First-principles data

CdTeMoO6 [#113], (001)-plane biaxial strain: +2.4%, cell clamped out of plane by rev-vdW-DF2 → mean electron effective mass 1.92 electron masses
Sn2AsBr [#31], biaxially strained by +2% in the (010) plane by rev-vdW-DF2 (remark: doubtful) → mean electron effective mass 0.22 electron masses
SnZrMg2O6 [#225] by PBEsol → mean electron effective mass 0.26 electron masses
SrGeS3 [R3m] by PBE (remark: doubtful: the gap is so narrow that the bands may be inverted) → mean electron effective mass 0.50 electron masses
Al2YLaO6 [#121], biaxially strained by +1% in the (100) plane by PBE → mean electron effective mass 0.64 electron masses
In3GaSe2S2 [R3m], -1.5% biaxial strain in the (0001) plane, other dimensions held by PBE+D3(BJ) → mean electron effective mass 0.12 electron masses
WMo3S8 [Imm2], -0.8% biaxial strain in the (010) plane by PBE+D3(BJ) (remark: doubtful) → mean electron effective mass 0.54 electron masses
FeMgPbH6 [#216], external pressure of 16 GPa by revPBE → mean electron effective mass 0.73 electron masses
AgRbSe [#216] by SCAN → mean electron effective mass 0.13 electron masses
anatase-type tin dioxide, biaxially strained by -4.5% in the (100) plane by r2SCAN → mean electron effective mass 0.28 electron masses [observed: unstrained SnO2 (P42/mnm): electron mass = 0.3 m_e (density-of-states)]
ZnCd3S4 [#8], under uniaxial strain of +1.2% in the [100] direction by optB88-vdW → mean electron effective mass 0.13 electron masses
MgGeSb2 [#33] by PBE (remark: doubtful: the gap is so narrow that the bands may be inverted) → mean electron effective mass 0.03 electron masses
Mo2W2S3Se5 [#8] by r²SCAN+D3(BJ) (remark: doubtful) → mean electron effective mass 0.60 electron masses
Ba3B2N4 (barium nitridoborate) [#19], biaxially strained by +2.4% in the (001) plane by r²SCAN+D3(BJ) → mean electron effective mass 1.70 electron masses
SnZnS2 [#187] by rev-vdW-DF2 → mean electron effective mass 0.72 electron masses
Al2Ga2B3As7 [#119], under uniaxial strain of -1.2% in the [100] direction by PBEsol (remark: doubtful) → mean electron effective mass 0.31 electron masses